Calculations on a neutral Y vacancy (site 1 of 2) in Y3Sc2InN6 (P2/m) (24-atom cell, from the pure elements) with PET-OMat-S (machine-learned potential) yield a ΔE<sub>f</sub> of 8.64 eV.
Calculations on a neutral hafnium-on-tin antisite in ordered HfSn<sub>0.5</sub>Si<sub>0.5</sub>O<sub>4</sub> (I-4m2, tetragonal) (48-atom supercell, referenced to the pure elements) with optB88-vdW (remark: doubtful: it includes the strain energy of another functional's geometry) yield a ΔE<sub>f</sub> of -5.57 eV.
With MACE-MPA-0 (machine-learned potential), we obtain for a neutral H interstitial in In4P3Sb (I-42m) (32-atom cell, from the pure elements) a ΔE<sub>f</sub> of 0.88 eV.
With PBEsol, we obtain for a neutral lithium interstitial defect in ordered Hf<sub>0.5</sub>Zr<sub>0.5</sub>SeTe (P3m1, trigonal) (24-atom supercell, referenced to the pure elements) (remark: doubtful: it includes the strain energy of another functional's geometry) a ΔE<sub>f</sub> of -1.37 eV.